| Compound | Space group | System | Method | Remark | Result |
|---|---|---|---|---|---|
| Y4P3Sb | Cmmm | fixed Y4As3Sb cell | PET-OMat-S (machine-learned potential) | - | min. optical phonon freq. at Γ (imag. as negative) 80.71 cm-1 |
| YHBr2 | P63/mmc | under biaxial strain of -1.2% in the (0001) plane | PET-MAD-S 1.6+D3(BJ) (machine-learned potential) | - | min. optical phonon freq. at Γ (imag. as negative) 19.45 cm-1 |
| SrRbCsTe2O8 | R3m | - | SevenNet-l3i5 (machine-learned potential) | - | min. optical phonon freq. at Γ (imag. as negative) -56.29 cm-1 |
| potassium rhodium selenide KRhSe2 | R3m | - | PET-OMat-S (machine-learned potential) | - | min. optical phonon freq. at Γ (imag. as negative) 94.16 cm-1 |
| Bi3GaSeTe5 | Pm | - | rVV10 | - | min. optical phonon freq. at Γ (imag. as negative) -32.23 cm-1 |
| Ga4PSb3 | Cm | -2.4% (001) biaxial strain, out-of-plane dimension fixed | CHGNet 0.3.0 (machine-learned potential) | - | min. optical phonon freq. at Γ (imag. as negative) 39.43 cm-1 |
| mercury zinc sulfide HgZn4S5 | I-4 | under biaxial strain of -0.8% in the (001) plane | PBEsol | - | min. optical phonon freq. at Γ (imag. as negative) 55.95 cm-1; average high-frequency dielectric constant 6.768; direction-averaged n(0) 2.602 |
| GaNbO4 | C2/m | +4.5% biaxial strain in the (010) plane | r²SCAN | - | min. optical phonon freq. at Γ (imag. as negative) 103.0 cm-1 |
| Hf-V-Pt compound Hf2V3Pt | R-3m | under uniaxial strain of +1.5% in the [0001] direction | PBEsol | - | min. optical phonon freq. at Γ (imag. as negative) 106.4 cm-1 |
| strontium phosphide SrP | Immm | fixed SrAs cell | PBEsol | - | min. optical phonon freq. at Γ (imag. as negative) 104.6 cm-1 |
| molybdenum tungsten nitride MoW2N6 | C222 | at 1 gigapascals | r2SCAN+D3(BJ) | - | min. optical phonon freq. at Γ (imag. as negative) -49.74 cm-1 |
| Mn4Mg4Si3Ge | I4mm | +1.5% strain along [110], no Poisson relaxation | PET-OMat-S (machine-learned potential) | not the ground state | min. optical phonon freq. at Γ (imag. as negative) 109.5 cm-1 |
| Zn7S4Te3 | R3m | - | r²SCAN | - | min. optical phonon freq. at Γ (imag. as negative) 28.25 cm-1; average lattice thermal conductivity at 300 K 7.870 W/m·K; lattice thermal conductivity perpendicular to the c axis at 300 K 8.761 W/m·K; lattice contribution to the c-axis thermal conductivity at 300 K 6.087 W/m·K; average κL at 300 K (isotopically pure) 8.113 W/m·K |
| SrBaSeTe | R3m | - | PBEsol+D3 | - | min. optical phonon freq. at Γ (imag. as negative) 83.54 cm-1 |
| wurtzite CdS | P63mc | -1.5% uniaxial strain along [1-100] | HSE06 | - | min. optical phonon freq. at Γ (imag. as negative) 44.94 cm-1 |
| rubidium copper hafnium sulfide Rb2Cu2HfS4 | C222 | under uniaxial strain of +3% in the [001] direction | HSE06 | - | min. optical phonon freq. at Γ (imag. as negative) 41.75 cm-1 |
| strontium gold telluride SrAu2Te2 | I4/mmm | - | LDA | - | min. optical phonon freq. at Γ (imag. as negative) 29.67 cm-1 |
| RbLiO6 | C2/m | - | r²SCAN | - | min. optical phonon freq. at Γ (imag. as negative) -200.7 cm-1 |
| Mg-Au-Ga compound Mg4Au3Ga | P4/mmm | - | HSE06 | - | min. optical phonon freq. at Γ (imag. as negative) 46.40 cm-1 |
| BaSrLa4Cd2O10 | I422 | on the lattice of BaSrLa4Zn2O10 | r2SCAN+D3(BJ)-ATM | - | min. optical phonon freq. at Γ (imag. as negative) 34.66 cm-1; average high-frequency dielectric constant 4.582; direction-averaged n(0) 2.140; birefringence Δn (ne − no) -0.028 |
| InGaBi2O8 | P-1 | - | MACE-MPA-0 (machine-learned potential) | - | min. optical phonon freq. at Γ (imag. as negative) 80.78 cm-1 |
| magnesium cadmium aluminum oxide MgCdAl4O8 | F-43m | - | PBEsol | - | min. optical phonon freq. at Γ (imag. as negative) 161.2 cm-1; average high-frequency dielectric constant 3.427; direction-averaged n(0) 1.851; birefringence Δn (ne − no) 0.000 |
| Ta-Pt-Cu-Zn compound TaPtCuZn | F-43m | - | PBEsol | - | min. optical phonon freq. at Γ (imag. as negative) 117.1 cm-1 |
| gallium vanadium oxide GaVO4 | I-4 | at 4 gigapascals | PBEsol | doubtful: it relaxed to a cell whose proportions differ from the given one's by over 8% | min. optical phonon freq. at Γ (imag. as negative) 139.3 cm-1 |